First-principles data

* α-elemental tin: BEEF-vdW density of states within about 0.4 eV of the Fermi level 0.115 states/eV per atom
* La2InGa4Al3 [P-4m2], Au substitutional on Ga (site 1 of 3), 1 out of 12: PBEsol (remark: doubtful: it relaxed to a cell whose proportions differ from the given one's by over 8%) density of states within about 0.4 eV of the Fermi level 0.432 states/eV per atom